Calculated properties

Q: What does r²SCAN with half a core hole give for an O atom (neighbours Ga at 1.86 Å (which has 5 O), Zn at 1.94 Å (4 O), In at 2.13 Å (5 O); 2.62 Å from the defect) at an O vacancy (charge 0; the missing O was bonded to 2 Ga and 1 Zn; nearest metals Zn at 1.6 Å, Ga at 1.8 Å, Ga at 1.8 Å, Zn at 3.2 Å and In at 3.4 Å) in InGaZnO4 quenched into the amorphous state at 270 K ps⁻¹ (remark: such values missed their lab check; a learned potential made the glass)?
A: The O K-edge absorption onset shift relative to the same atom without the defect is -0.43 eV and the O K-edge NEXAFS centroid shift referenced to the same atom without the defect is -0.28 eV.